Calculations on Li2ZnGeTe4 in I-4, tetragonal with r²SCAN yield a total magnetic moment per atom of 0.00 μ_B/atom.

With r²SCAN, we obtain for Ca16VSi7O32 in P1 (remark: the magnetic order is undecided) a total magnetic moment per atom of 0.02 μ_B/atom.

Calculations on Bi2Si2O7 in C2/m, monoclinic with r2SCANh yield a total magnetic moment per atom of 0.00 μ_B/atom.

Calculations on gadolinium aluminum oxide (Gd3AlO6) in Cmc2_1, orthorhombic with r²SCAN (remark: the magnetic order is undecided) yield a total magnetic moment per atom of 0.70 μ_B/atom.

Calculations on Hf2TaAlC2 in P63/mmc with r²SCAN yield a total magnetic moment per atom of 0.00 μ_B/atom.

Calculations on ZnGa2SiSb4 in I-42m, tetragonal with r2SCAN+rVV10 yield a total magnetic moment per atom of 0.00 μ_B/atom.

With r2SCAN+rVV10, we obtain for scandium titanium nitride (ScTi5N6) in C2/m, monoclinic a total magnetic moment per atom of 0.00 μ_B/atom.

Calculations on Sr2TeF2 in P-3m1, trigonal with r²SCAN yield a total magnetic moment per atom of 0.00 μ_B/atom.

With B3LYP, we obtain for Cu2Al2Se3S in C2 a total magnetic moment per atom of 0.00 μ_B/atom.

With r²SCAN, we obtain for the V-Ir-Al compound VIr2Al8 in C2/m, monoclinic a total magnetic moment per atom of 0.00 μ_B/atom.

With PBEsol, we obtain for cobalt aluminum boride (Co3Al2B2) in Cmmm, orthorhombic a total magnetic moment per atom of 0.00 μ_B/atom.

Calculations on ZrCuSiP in P4/nmm with r²SCAN yield a total magnetic moment per atom of 0.00 μ_B/atom.

Calculations on Hf4O in P2/m with r2SCAN+rVV10 yield a total magnetic moment per atom of 0.00 μ_B/atom.

With r2SCAN+rVV10, we obtain for the Ba-In-Bi compound Ba5In2Bi6 in Pbam, orthorhombic a total magnetic moment per atom of 0.00 μ_B/atom.

Calculations on indium molybdenum oxide (In2MoO6) in P4_2/mnm, tetragonal with r2SCAN+rVV10 yield a total magnetic moment per atom of 0.00 μ_B/atom.

Calculations on KSbS2 in C2/c with r²SCAN yield a total magnetic moment per atom of 0.00 μ_B/atom.